Relaxed structures from a DFT study of EtSH adsorbed on bare diamond(100), with symmetric dimers (2×1)

They can include metastable forms and reference structures, such as a clean host or a free molecule. Learned potentials proposed many of the starting structures, and made any amorphous part.

A slab (C130H22S), relaxed in r2SCAN+rVV10 with the first 64 atoms held:
153
Lattice="10.0616 0 0 0 10.0616 0 0 0 28" pbc="T T F"
H 0.001 0.067 5
H 2.516 0.067 5
H 5.032 0.066 5
H 7.547 0.067 5
H 0.001 2.549 5.038
H 2.516 2.549 5.038
H 5.032 2.549 5.038
H 7.547 2.549 5.038
H 0 5.096 5.001
H 2.516 5.096 5.001
H 5.031 5.096 5.001
H 7.546 5.096 5.001
H 0 7.579 5.038
H 2.516 7.579 5.038
H 5.031 7.579 5.038
H 7.546 7.579 5.038
C 0.001 0.481 6.013
C 2.516 0.481 6.013
C 5.032 0.481 6.013
C 7.547 0.481 6.013
C 0.001 2.103 6.038
C 2.516 2.103 6.038
C 5.032 2.103 6.038
C 7.547 2.103 6.038
C 0.001 5.511 6.014
C 2.516 5.511 6.014
C 5.031 5.511 6.014
C 7.547 5.511 6.014
C 0 7.133 6.038
C 2.516 7.133 6.038
C 5.031 7.133 6.038
C 7.547 7.133 6.038
C 1.258 0.115 6.818
C 3.774 0.115 6.818
C 6.289 0.115 6.818
C 8.805 0.115 6.818
C 1.258 5.146 6.818
C 3.774 5.146 6.818
C 6.289 5.146 6.818
C 8.804 5.146 6.818
C 1.258 2.451 6.853
C 3.774 2.451 6.853
C 6.289 2.451 6.853
C 8.805 2.451 6.853
C 1.258 7.481 6.852
C 3.774 7.481 6.853
C 6.289 7.481 6.853
C 8.804 7.481 6.853
C 1.258 3.819 7.641
C 3.774 3.819 7.641
C 6.289 3.819 7.641
C 8.804 3.819 7.641
C 1.258 8.85 7.641
C 3.774 8.85 7.641
C 6.289 8.85 7.641
C 8.804 8.85 7.641
C 1.258 1.255 7.83
C 3.774 1.255 7.829
C 6.289 1.255 7.83
C 8.805 1.255 7.829
C 1.258 6.286 7.829
C 3.774 6.286 7.83
C 6.289 6.286 7.83
C 8.804 6.286 7.83
C 0.001 3.821 8.565
C 2.515 3.819 8.567
C 5.031 3.821 8.565
C 7.547 3.819 8.567
C 0 8.852 8.565
C 2.516 8.852 8.565
C 5.031 8.852 8.565
C 7.547 8.852 8.565
C 0.001 1.26 8.681
C 2.516 1.258 8.681
C 5.031 1.258 8.681
C 7.547 1.258 8.681
C 0.001 6.288 8.681
C 2.516 6.288 8.681
C 5.031 6.288 8.681
C 7.546 6.288 8.682
C 0 2.567 9.439
C 2.513 2.562 9.441
C 5.031 2.565 9.438
C 7.55 2.562 9.441
C 0.001 7.596 9.438
C 2.516 7.595 9.438
C 5.031 7.595 9.438
C 7.547 7.595 9.438
C 0 0.015 9.598
C 2.516 0.014 9.599
C 5.032 0.014 9.6
C 7.547 0.014 9.6
C 0 5.045 9.6
C 2.514 5.044 9.601
C 5.031 5.045 9.601
C 7.548 5.044 9.601
C 1.251 2.57 10.282
C 3.773 2.564 10.273
C 6.29 2.565 10.274
C 8.811 2.571 10.282
C 1.258 7.598 10.274
C 3.773 7.598 10.274
C 6.289 7.597 10.275
C 8.805 7.598 10.275
C 1.257 0.016 10.54
C 3.773 0.014 10.542
C 6.29 0.014 10.543
C 8.806 0.017 10.541
C 1.257 5.042 10.543
C 3.773 5.045 10.543
C 6.289 5.045 10.543
C 8.806 5.042 10.543
C 1.252 1.383 11.321
C 3.772 1.377 11.326
C 6.291 1.378 11.327
C 8.81 1.384 11.32
C 1.257 6.406 11.329
C 3.773 6.408 11.329
C 6.29 6.408 11.329
C 8.806 6.406 11.329
C 1.244 3.705 11.353
C 3.774 3.71 11.352
C 6.289 3.709 11.353
C 8.818 3.704 11.351
C 1.258 8.74 11.351
C 3.774 8.74 11.352
C 6.29 8.74 11.353
C 8.805 8.741 11.352
C 2.512 1.844 12.015
C 5.031 1.848 12.008
C 7.551 1.848 12.011
C 10.06 1.842 12.039
C 2.512 3.224 12.007
C 5.031 3.223 12.025
C 7.551 3.226 12.012
C 0.001 6.883 12.005
C 2.515 6.882 12.007
C 5.031 6.881 12.01
C 7.548 6.881 12.01
C 0 8.259 12.03
C 2.516 8.259 12.028
C 5.032 8.256 12.025
C 7.547 8.256 12.025
C 0 3.273 12.111
H 1.289 0.643 14.033
S 10.014 0.781 14.143
H 9.943 3.115 14.26
C 10.011 2.337 15.052
H 2.079 2.561 15.306
H 9.086 2.33 15.629
C 1.176 2.543 15.919
H 1.098 3.507 16.426
H 1.281 1.766 16.677

A slab (C130H22S), relaxed in r2SCAN+rVV10 with the first 64 atoms held:
153
Lattice="10.0616 0 0 0 10.0616 0 0 0 28" pbc="T T F"
H 0.001 0.067 5
H 2.516 0.067 5
H 5.032 0.066 5
H 7.547 0.067 5
H 0.001 2.549 5.038
H 2.516 2.549 5.038
H 5.032 2.549 5.038
H 7.547 2.549 5.038
H 0 5.096 5.001
H 2.516 5.096 5.001
H 5.031 5.096 5.001
H 7.546 5.096 5.001
H 0 7.579 5.038
H 2.516 7.579 5.038
H 5.031 7.579 5.038
H 7.546 7.579 5.038
C 0.001 0.481 6.013
C 2.516 0.481 6.013
C 5.032 0.481 6.013
C 7.547 0.481 6.013
C 0.001 2.103 6.038
C 2.516 2.103 6.038
C 5.032 2.103 6.038
C 7.547 2.103 6.038
C 0.001 5.511 6.014
C 2.516 5.511 6.014
C 5.031 5.511 6.014
C 7.547 5.511 6.014
C 0 7.133 6.038
C 2.516 7.133 6.038
C 5.031 7.133 6.038
C 7.547 7.133 6.038
C 1.258 0.115 6.818
C 3.774 0.115 6.818
C 6.289 0.115 6.818
C 8.805 0.115 6.818
C 1.258 5.146 6.818
C 3.774 5.146 6.818
C 6.289 5.146 6.818
C 8.804 5.146 6.818
C 1.258 2.451 6.853
C 3.774 2.451 6.853
C 6.289 2.451 6.853
C 8.805 2.451 6.853
C 1.258 7.481 6.852
C 3.774 7.481 6.853
C 6.289 7.481 6.853
C 8.804 7.481 6.853
C 1.258 3.819 7.641
C 3.774 3.819 7.641
C 6.289 3.819 7.641
C 8.804 3.819 7.641
C 1.258 8.85 7.641
C 3.774 8.85 7.641
C 6.289 8.85 7.641
C 8.804 8.85 7.641
C 1.258 1.255 7.83
C 3.774 1.255 7.829
C 6.289 1.255 7.83
C 8.805 1.255 7.829
C 1.258 6.286 7.829
C 3.774 6.286 7.83
C 6.289 6.286 7.83
C 8.804 6.286 7.83
C 0.001 3.821 8.565
C 2.516 3.821 8.565
C 5.031 3.821 8.566
C 7.546 3.821 8.565
C 0.001 8.851 8.565
C 2.516 8.852 8.565
C 5.031 8.852 8.566
C 7.546 8.851 8.566
C 0.001 1.257 8.681
C 2.516 1.257 8.681
C 5.031 1.257 8.682
C 7.547 1.258 8.681
C 0.001 6.289 8.681
C 2.516 6.288 8.681
C 5.031 6.289 8.682
C 7.546 6.288 8.681
C 0.001 2.565 9.438
C 2.516 2.564 9.438
C 5.031 2.564 9.439
C 7.547 2.565 9.438
C 0 7.596 9.438
C 2.516 7.596 9.438
C 5.032 7.596 9.439
C 7.546 7.594 9.438
C 0 0.014 9.601
C 2.516 0.014 9.601
C 5.032 0.014 9.601
C 7.547 0.014 9.601
C 0 5.045 9.6
C 2.516 5.045 9.6
C 5.032 5.045 9.601
C 7.546 5.045 9.601
C 1.258 2.567 10.274
C 3.774 2.567 10.275
C 6.289 2.568 10.275
C 8.804 2.569 10.274
C 1.258 7.597 10.274
C 3.774 7.598 10.275
C 6.29 7.594 10.276
C 8.804 7.594 10.275
C 1.258 0.014 10.543
C 3.774 0.014 10.544
C 6.29 0.013 10.544
C 8.804 0.013 10.543
C 1.259 5.045 10.543
C 3.774 5.045 10.543
C 6.289 5.045 10.544
C 8.804 5.046 10.543
C 1.258 1.378 11.328
C 3.774 1.377 11.329
C 6.29 1.377 11.328
C 8.803 1.377 11.327
C 1.259 6.408 11.328
C 3.774 6.408 11.329
C 6.291 6.409 11.328
C 8.802 6.409 11.325
C 1.259 3.709 11.352
C 3.774 3.709 11.354
C 6.29 3.709 11.352
C 8.804 3.709 11.351
C 1.258 8.739 11.353
C 3.775 8.739 11.354
C 6.291 8.738 11.353
C 8.803 8.738 11.352
C 2.516 1.849 12.011
C -0.001 1.852 12.006
C 5.033 1.851 12.01
C 7.547 1.853 12.003
C 0 3.227 12.024
C 2.516 3.225 12.025
C 5.032 3.226 12.026
C 7.547 3.229 12.033
C 0 6.878 12.009
C 2.516 6.88 12.01
C 5.032 6.879 12.009
C 7.547 6.87 12.028
C 7.548 8.249 12.018
C 2.516 8.255 12.027
C 5.033 8.255 12.027
C 10.06 8.253 12.024
H 0.251 0.122 14.02
S 7.354 10.059 14.48
H 8.698 1.887 14.799
H 7.657 8.846 14.976
C 0.019 0.244 15.079
C 8.728 0.902 15.27
H 0.804 0.858 15.528
H 0.049 9.318 15.542
H 8.491 1.029 16.326

A slab (C130H22S), relaxed in r2SCAN+rVV10 with the first 64 atoms held:
153
Lattice="10.0616 0 0 0 10.0616 0 0 0 28" pbc="T T F"
H 0.001 0.067 5
H 2.516 0.067 5
H 5.032 0.066 5
H 7.547 0.067 5
H 0.001 2.549 5.038
H 2.516 2.549 5.038
H 5.032 2.549 5.038
H 7.547 2.549 5.038
H 0 5.096 5.001
H 2.516 5.096 5.001
H 5.031 5.096 5.001
H 7.546 5.096 5.001
H 0 7.579 5.038
H 2.516 7.579 5.038
H 5.031 7.579 5.038
H 7.546 7.579 5.038
C 0.001 0.481 6.013
C 2.516 0.481 6.013
C 5.032 0.481 6.013
C 7.547 0.481 6.013
C 0.001 2.103 6.038
C 2.516 2.103 6.038
C 5.032 2.103 6.038
C 7.547 2.103 6.038
C 0.001 5.511 6.014
C 2.516 5.511 6.014
C 5.031 5.511 6.014
C 7.547 5.511 6.014
C 0 7.133 6.038
C 2.516 7.133 6.038
C 5.031 7.133 6.038
C 7.547 7.133 6.038
C 1.258 0.115 6.818
C 3.774 0.115 6.818
C 6.289 0.115 6.818
C 8.805 0.115 6.818
C 1.258 5.146 6.818
C 3.774 5.146 6.818
C 6.289 5.146 6.818
C 8.804 5.146 6.818
C 1.258 2.451 6.853
C 3.774 2.451 6.853
C 6.289 2.451 6.853
C 8.805 2.451 6.853
C 1.258 7.481 6.852
C 3.774 7.481 6.853
C 6.289 7.481 6.853
C 8.804 7.481 6.853
C 1.258 3.819 7.641
C 3.774 3.819 7.641
C 6.289 3.819 7.641
C 8.804 3.819 7.641
C 1.258 8.85 7.641
C 3.774 8.85 7.641
C 6.289 8.85 7.641
C 8.804 8.85 7.641
C 1.258 1.255 7.83
C 3.774 1.255 7.829
C 6.289 1.255 7.83
C 8.805 1.255 7.829
C 1.258 6.286 7.829
C 3.774 6.286 7.83
C 6.289 6.286 7.83
C 8.804 6.286 7.83
C 0.001 3.821 8.563
C 2.516 3.821 8.564
C 5.031 3.821 8.563
C 7.547 3.821 8.563
C 7.546 8.848 8.568
C 2.516 8.851 8.563
C 5.034 8.851 8.568
C 10.06 8.851 8.569
C 0.001 1.257 8.681
C 2.516 1.257 8.68
C 5.031 1.257 8.68
C 7.547 1.257 8.68
C 2.516 6.288 8.679
C 5.034 6.291 8.685
C 7.546 6.288 8.682
C 10.06 6.291 8.685
C 0.001 2.565 9.436
C 2.516 2.565 9.437
C 5.031 2.565 9.436
C 7.547 2.564 9.435
C 2.516 7.594 9.435
C 7.546 7.591 9.445
C 5.04 7.597 9.45
C 10.053 7.598 9.45
C -0.001 0.013 9.599
C 2.516 0.014 9.599
C 5.032 0.014 9.599
C 7.547 0.012 9.598
C -0.001 5.044 9.597
C 2.516 5.043 9.597
C 5.033 5.044 9.598
C 7.547 5.042 9.596
C 1.258 2.565 10.273
C 3.774 2.565 10.273
C 6.288 2.566 10.27
C 8.806 2.566 10.271
C 1.257 7.601 10.272
C 3.775 7.601 10.271
C 6.309 7.593 10.3
C 8.784 7.591 10.3
C 1.257 0.012 10.542
C 3.774 0.013 10.541
C 6.29 0.012 10.539
C 8.803 0.011 10.541
C 1.259 5.044 10.538
C 3.774 5.044 10.538
C 6.29 5.044 10.536
C 8.805 5.045 10.535
C 1.258 1.376 11.327
C 3.774 1.376 11.326
C 6.29 1.378 11.321
C 8.805 1.377 11.323
C 6.29 3.711 11.346
C 8.804 3.711 11.347
C 1.259 6.406 11.32
C 3.773 6.405 11.321
C 6.318 6.395 11.335
C 8.779 6.397 11.331
C 1.254 8.737 11.348
C 3.775 8.739 11.348
C 1.258 3.709 11.352
C 3.774 3.709 11.352
C 6.294 8.735 11.353
C 8.797 8.732 11.355
C 0 1.847 12.012
C 2.516 1.848 12.008
C 5.032 1.846 12.011
C 7.548 1.851 12.004
C 2.516 3.224 12.024
C 5.034 3.223 12.017
C 7.547 3.226 12.013
C 10.06 3.223 12.019
C 2.516 6.88 12.007
C 5.038 6.877 11.971
C 10.056 6.876 11.976
C 2.515 8.257 12.02
C 5.032 8.262 12.034
C 10.059 8.257 12.035
C 7.545 8.304 12.132
C 7.551 6.709 12.158
H 6.248 0.432 13.922
S 7.572 8.457 13.936
H 6.34 7.918 14.066
H 7.947 0.724 14.333
C 7.088 0.078 14.521
C 6.745 10.048 15.997
H 5.889 9.391 16.165
H 6.481 0.977 16.37
H 7.585 9.677 16.584

A slab (C130H22S), relaxed in r2SCAN+rVV10 with the first 64 atoms held:
153
Lattice="10.0616 0 0 0 10.0616 0 0 0 28" pbc="T T F"
H 0.001 0.067 5
H 2.516 0.067 5
H 5.032 0.066 5
H 7.547 0.067 5
H 0.001 2.549 5.038
H 2.516 2.549 5.038
H 5.032 2.549 5.038
H 7.547 2.549 5.038
H 0 5.096 5.001
H 2.516 5.096 5.001
H 5.031 5.096 5.001
H 7.546 5.096 5.001
H 0 7.579 5.038
H 2.516 7.579 5.038
H 5.031 7.579 5.038
H 7.546 7.579 5.038
C 0.001 0.481 6.013
C 2.516 0.481 6.013
C 5.032 0.481 6.013
C 7.547 0.481 6.013
C 0.001 2.103 6.038
C 2.516 2.103 6.038
C 5.032 2.103 6.038
C 7.547 2.103 6.038
C 0.001 5.511 6.014
C 2.516 5.511 6.014
C 5.031 5.511 6.014
C 7.547 5.511 6.014
C 0 7.133 6.038
C 2.516 7.133 6.038
C 5.031 7.133 6.038
C 7.547 7.133 6.038
C 1.258 0.115 6.818
C 3.774 0.115 6.818
C 6.289 0.115 6.818
C 8.805 0.115 6.818
C 1.258 5.146 6.818
C 3.774 5.146 6.818
C 6.289 5.146 6.818
C 8.804 5.146 6.818
C 1.258 2.451 6.853
C 3.774 2.451 6.853
C 6.289 2.451 6.853
C 8.805 2.451 6.853
C 1.258 7.481 6.852
C 3.774 7.481 6.853
C 6.289 7.481 6.853
C 8.804 7.481 6.853
C 1.258 3.819 7.641
C 3.774 3.819 7.641
C 6.289 3.819 7.641
C 8.804 3.819 7.641
C 1.258 8.85 7.641
C 3.774 8.85 7.641
C 6.289 8.85 7.641
C 8.804 8.85 7.641
C 1.258 1.255 7.83
C 3.774 1.255 7.829
C 6.289 1.255 7.83
C 8.805 1.255 7.829
C 1.258 6.286 7.829
C 3.774 6.286 7.83
C 6.289 6.286 7.83
C 8.804 6.286 7.83
C 0.001 3.821 8.562
C 2.517 3.82 8.563
C 5.031 3.82 8.563
C 7.546 3.82 8.562
C 2.514 8.85 8.567
C 5.034 8.85 8.567
C 7.552 8.851 8.572
C 10.057 8.851 8.572
C 0 1.259 8.679
C 2.516 1.257 8.679
C 5.031 1.258 8.679
C 7.548 1.259 8.679
C 2.515 6.287 8.68
C 5.033 6.287 8.681
C 7.551 6.288 8.686
C 10.057 6.289 8.686
C 0.001 2.566 9.435
C 2.516 2.564 9.436
C 5.031 2.564 9.436
C 7.547 2.566 9.435
C 2.509 7.591 9.442
C 5.037 7.591 9.442
C 7.555 7.598 9.458
C 10.055 7.599 9.458
C 2.515 0.014 9.596
C 5.032 0.015 9.595
C 7.549 0.019 9.598
C 10.06 0.019 9.598
C 0 5.04 9.593
C 2.516 5.041 9.594
C 5.032 5.042 9.596
C 7.548 5.04 9.594
C 1.259 2.567 10.271
C 3.774 2.565 10.272
C 6.289 2.566 10.272
C 8.805 2.571 10.272
C 1.242 7.584 10.283
C 3.773 7.592 10.269
C 6.306 7.583 10.284
C 8.802 7.569 10.328
C 1.257 0.015 10.532
C 3.773 0.013 10.537
C 6.289 0.018 10.53
C 8.805 0.032 10.539
C 1.259 5.043 10.53
C 3.774 5.043 10.538
C 6.291 5.043 10.534
C 8.804 5.043 10.532
C 1.257 1.377 11.325
C 3.773 1.376 11.326
C 6.29 1.378 11.324
C 8.805 1.389 11.32
C 1.259 3.71 11.348
C 3.774 3.708 11.35
C 6.289 3.709 11.35
C 8.804 3.712 11.35
C 1.244 6.405 11.307
C 3.775 6.406 11.317
C 6.305 6.407 11.313
C 8.809 6.399 11.319
C 1.234 8.746 11.338
C 3.773 8.735 11.338
C 6.309 8.753 11.336
C 8.806 8.812 11.426
C 2.515 1.849 12.006
C 5.032 1.848 12.008
C 7.547 1.85 12.009
C 0 1.852 12.005
C 0.001 3.228 12.022
C 2.516 3.224 12.022
C 5.032 3.223 12.022
C 7.547 3.225 12.02
C 2.508 6.872 11.996
C 5.041 6.877 11.994
C 2.506 8.25 12.006
C 5.04 8.255 12.007
C 7.549 8.359 12.029
C 7.552 6.786 12.141
C 10.06 6.767 12.121
C 10.059 8.349 12.051
H 0.004 6.332 13.122
S 7.498 6.14 13.84
H 8.765 8.155 14.139
H 6.34 8.883 14.379
C 8.048 7.614 14.771
C 6.913 8.511 15.229
H 8.603 7.214 15.623
H 7.316 9.371 15.77
H 6.231 7.974 15.89

A slab (C130H22S), relaxed in r2SCAN+rVV10 with the first 64 atoms held:
153
Lattice="10.0616 0 0 0 10.0616 0 0 0 28" pbc="T T F"
H 0.001 0.067 5
H 2.516 0.067 5
H 5.032 0.066 5
H 7.547 0.067 5
H 0.001 2.549 5.038
H 2.516 2.549 5.038
H 5.032 2.549 5.038
H 7.547 2.549 5.038
H 0 5.096 5.001
H 2.516 5.096 5.001
H 5.031 5.096 5.001
H 7.546 5.096 5.001
H 0 7.579 5.038
H 2.516 7.579 5.038
H 5.031 7.579 5.038
H 7.546 7.579 5.038
C 0.001 0.481 6.013
C 2.516 0.481 6.013
C 5.032 0.481 6.013
C 7.547 0.481 6.013
C 0.001 2.103 6.038
C 2.516 2.103 6.038
C 5.032 2.103 6.038
C 7.547 2.103 6.038
C 0.001 5.511 6.014
C 2.516 5.511 6.014
C 5.031 5.511 6.014
C 7.547 5.511 6.014
C 0 7.133 6.038
C 2.516 7.133 6.038
C 5.031 7.133 6.038
C 7.547 7.133 6.038
C 1.258 0.115 6.818
C 3.774 0.115 6.818
C 6.289 0.115 6.818
C 8.805 0.115 6.818
C 1.258 5.146 6.818
C 3.774 5.146 6.818
C 6.289 5.146 6.818
C 8.804 5.146 6.818
C 1.258 2.451 6.853
C 3.774 2.451 6.853
C 6.289 2.451 6.853
C 8.805 2.451 6.853
C 1.258 7.481 6.852
C 3.774 7.481 6.853
C 6.289 7.481 6.853
C 8.804 7.481 6.853
C 1.258 3.819 7.641
C 3.774 3.819 7.641
C 6.289 3.819 7.641
C 8.804 3.819 7.641
C 1.258 8.85 7.641
C 3.774 8.85 7.641
C 6.289 8.85 7.641
C 8.804 8.85 7.641
C 1.258 1.255 7.83
C 3.774 1.255 7.829
C 6.289 1.255 7.83
C 8.805 1.255 7.829
C 1.258 6.286 7.829
C 3.774 6.286 7.83
C 6.289 6.286 7.83
C 8.804 6.286 7.83
C 0.001 3.821 8.564
C 2.516 3.821 8.564
C 5.031 3.82 8.564
C 7.547 3.821 8.563
C 5.035 8.849 8.57
C 10.058 8.85 8.571
C 2.516 8.852 8.564
C 7.547 8.851 8.564
C 0.001 1.257 8.68
C 2.516 1.257 8.68
C 5.031 1.257 8.68
C 7.547 1.259 8.679
C 2.516 6.288 8.68
C 5.034 6.29 8.685
C 7.547 6.289 8.68
C 10.059 6.29 8.685
C 0.001 2.564 9.437
C 2.516 2.564 9.437
C 5.031 2.564 9.437
C 7.547 2.566 9.436
C 2.516 7.595 9.435
C 7.546 7.594 9.439
C 5.042 7.593 9.452
C 10.051 7.594 9.453
C -0.001 0.014 9.599
C 2.516 0.014 9.599
C 5.032 0.014 9.598
C 7.547 0.016 9.594
C -0.001 5.044 9.598
C 2.516 5.044 9.599
C 5.032 5.044 9.598
C 7.547 5.043 9.594
C 1.258 2.566 10.273
C 3.774 2.566 10.273
C 6.289 2.569 10.273
C 8.805 2.569 10.273
C 1.258 7.595 10.273
C 3.775 7.596 10.274
C 6.317 7.593 10.299
C 8.774 7.595 10.302
C 1.258 0.014 10.54
C 3.775 0.013 10.542
C 6.291 0.014 10.534
C 8.802 0.015 10.536
C 1.258 5.044 10.54
C 3.774 5.044 10.541
C 6.29 5.044 10.535
C 8.803 5.045 10.535
C 1.258 1.377 11.327
C 3.775 1.377 11.327
C 6.291 1.377 11.324
C 8.803 1.378 11.325
C 6.29 3.708 11.348
C 8.803 3.709 11.35
C 1.257 6.407 11.323
C 3.776 6.407 11.325
C 6.306 6.408 11.32
C 8.786 6.409 11.321
C 1.258 8.738 11.346
C 6.305 8.736 11.337
C 8.787 8.743 11.347
C 1.259 3.708 11.352
C 3.774 3.708 11.352
C 3.776 8.739 11.35
C 2.516 1.848 12.01
C 10.06 1.849 12.011
C 5.034 1.851 12.007
C 7.546 1.856 11.997
C 0 3.225 12.02
C 2.516 3.224 12.024
C 5.032 3.226 12.023
C 7.546 3.232 12.038
C 2.516 6.879 12.007
C 5.041 6.877 11.996
C 10.054 6.874 11.999
C 2.516 8.254 12.026
C 5.04 8.254 12.011
C 10.056 8.252 12.001
C 7.546 6.753 12.148
C 7.545 8.383 12.176
H 7.54 6.314 13.145
S 7.328 9.244 13.761
H 9.719 9.412 13.96
H 9.332 7.015 14.619
C 8.908 9.14 14.644
C 9.176 7.819 15.339
H 8.829 9.957 15.366
H 0.019 7.896 15.946
H 8.343 7.546 15.987
